Computed values

When orthorhombic NbIrAgPt (space group No. 47) is calculated with GGA-PBEsol, the Poisson's ratio (Hill) is 0.372, the longitudinal wave velocity of the polycrystalline aggregate is 4.649 km s⁻¹, the aggregate shear-wave velocity V_S is 2.098 km s⁻¹ and the elastic-constant Debye temperature T_D is 282.5 K.
In experiments on MgO (Fm-3m), the Poisson's ratio is 0.18 (298 K), the longitudinal speed of sound is 9.709 km/s (rock salt, 293 K, Hill average of single-crystal constants, resonance), the transverse speed of sound is 5.964 km/s (periclase, polycrystal, 307.6 K) and the Debye temperature is 946 K (calorimetric, low-temperature limit). When magnesia (MgO) is calculated with GGA-PBEsol, the Poisson's ratio (Hill) is 0.187, the longitudinal wave velocity of the polycrystalline aggregate is 9.608 km s⁻¹, the aggregate shear-wave velocity V_S is 5.963 km s⁻¹ and the elastic-constant Debye temperature T_D is 929.8 K.
When orthorhombic V2Cu5Pd (space group No. 21) is calculated with GGA-PBEsol (remark: not the ground state), the Poisson's ratio (Hill) is 0.350, the longitudinal wave velocity of the polycrystalline aggregate is 5.296 km s⁻¹, the aggregate shear-wave velocity V_S is 2.547 km s⁻¹ and the elastic-constant Debye temperature T_D is 368.9 K.
When cubic cobalt digermanide (CoGe2) (space group No. 225) is calculated with PET-OMAD-S (machine-learned potential), the Poisson's ratio (Hill) is 0.336, the longitudinal wave velocity of the polycrystalline aggregate is 4.856 km s⁻¹, the aggregate shear-wave velocity V_S is 2.413 km s⁻¹ and the elastic-constant Debye temperature T_D is 331.1 K.
We ran r²SCAN on half-Heusler TiIrSb (space group F-43m) and found that its Poisson's ratio (Hill) is 0.318, its longitudinal wave velocity of the polycrystalline aggregate is 5.084 km s⁻¹, its aggregate shear-wave velocity V_S is 2.628 km s⁻¹ and its elastic-constant Debye temperature T_D is 326.7 K.
We ran r²SCAN on cubic Zr3NbN4 (space group No. 221) and found that its Poisson's ratio (Hill) is 0.265, its longitudinal wave velocity of the polycrystalline aggregate is 8.027 km s⁻¹, its aggregate shear-wave velocity V_S is 4.541 km s⁻¹ and its elastic-constant Debye temperature T_D is 661.8 K.
When cubic Rb3KH4 (space group No. 221) is calculated with GGA-PBEsol, the Poisson's ratio (Hill) is 0.205, the longitudinal wave velocity of the polycrystalline aggregate is 3.211 km s⁻¹, the aggregate shear-wave velocity V_S is 1.957 km s⁻¹ and the elastic-constant Debye temperature T_D is 219.7 K.
When TaW2Nb (space group C2/m) is calculated with GGA-PBEsol, the Poisson's ratio (Hill) is 0.351, the longitudinal wave velocity of the polycrystalline aggregate is 4.786 km s⁻¹, the aggregate shear-wave velocity V_S is 2.291 km s⁻¹ and the elastic-constant Debye temperature T_D is 301.6 K.